Calculated properties

1. TiOsGa2 (F-43m): GGA-PBEsol density of states within about 0.2 eV of the Fermi level 0.175 states/eV per atom, mean Fermi velocity 2.769 10⁵ m/s